According to GGA-PBE, Na2Be3S4 (P-6m2) (remark: doubtful) has a C33 of 40.95 GPa, a C44 of 7.90 GPa and a Poisson's ratio (Hill) of 0.273.

At the revTPSS level, Mo3ReS7Te (Cm) shows a density of electronic states g(E) within roughly 0.4 eV on either side of the Fermi level of 0.228 states/eV per atom.